First-principles data

4H-SiC, B dopant on a Si site complexed with a Cl dopant on a C site, 4H polytype, charge -1, spin 1/2, on the hexagonal site of C and the quasi-cubic site of Si, about C1 symmetry, nucleus: Si with 4 C at 1.88 to 1.90 Å, 2.67 Å from the atom with the most spin / HSE06 (remark: the isotropic part lacks core polarization) / weakest principal silicon-29 hyperfine coupling: -8.33 MHz / ²⁹Si principal hyperfine coupling constant (intermediate in magnitude): -8.52 MHz / ²⁹Si A-tensor eigenvalue of greatest magnitude: -13.3 MHz